Simulation summary

tetragonal Hg4MgS5 (I-4m2) by derived from HSE06, and from the study of doping limits (r2SCAN+rVV10, against HSE06's band edges) => width of the Fermi-level window between the doping limits 1.43 eV
Tm2Cu2Hg (P4/mbm), (201) surface by DFT-r2SCAN => E_vac − EF 3.6 eV
half-Heusler NiYSb by r2SCAN+rVV10 => compression modulus 101 GPa
orthorhombic Y5AsS4 (Immm) by DFT-r2SCAN => magnetic moment 0.0 μB/atom
orthorhombic LaSbS3 (Pnma) by DFT-HSE06 => computed smallest direct gap 1.70 eV, computed SOC-corrected band gap 1.55 eV
Ag2HgSiTeS3 (Cm) by DD-r2SCANH with spin-orbit coupling => bandgap difference (lowest direct − fundamental, DD-r2SCANH) 0.21 eV
rhombohedral Sc4GeSe3 (R-3m) by r2SCAN+rVV10 => magnetic moment 0.0 μB/atom
pyrochlore Mo2Y2O7 by DFT-r2SCAN => elongation of the equilibrium crystal shape 1, equilibrium morphology flatness 1, mean specific surface energy of the Wulff polyhedron 1.144 J/m², E_f of a 5 nm nanoparticle -2.777 eV per atom